Cu2MgSiSe2S2 (space group Fmm2); r²SCAN; average electron effective mass 0.25 m_0
zirconium molybdate (space group P-3m1, trigonal); r²SCAN; rigidity modulus 12.3 GPa; Young's modulus E 32.4 GPa; Poisson's coefficient ν 0.32; theoretical density 3.71 g/cc; modulus of hydrostatic compression 16.1 GPa; universal elastic anisotropy (A_U) 6.8 [expt.: ZrMo2O8 (monoclinic, C2/c): density = 4.771 g/cm³ (powder, X-ray density, X-ray diffraction); ZrMo2O8 (ε): bulk modulus = 74 GPa]
CuSb2 (space group P-3m1); r2SCAN+rVV10; width of the hyperbolic region 0.00 eV; average interband contribution to Im(ε) in the 800–2500 nm range 56
Mn2TaAl (space group Fm-3m, cubic); r²SCAN; logarithmic derivative of the magnetic moment with respect to volume 1.61; modulus of hydrostatic compression 115 GPa
W2(PO4)3 (space group R-3, rhombohedral); r2SCAN+U; mean Bader basin volume V_Bader of W 10.4 Å^3; mean Bader basin volume V_Bader of P 2.7 Å^3; mean Bader basin volume V_Bader of O 16.1 Å^3
Cu2AsO4 (space group P-1, triclinic); HSE; size of the largest magnetic moment inside any copper atomic sphere 0.77 μ_B
Co3Sn7 (space group Im-3m); r²SCAN; DOS at E_F with SOC 0.33 per eV per atom
Mg3ZnGa2 (space group Ibam); r²SCAN; average interband contribution to Im(ε) in the 800–2500 nm range 29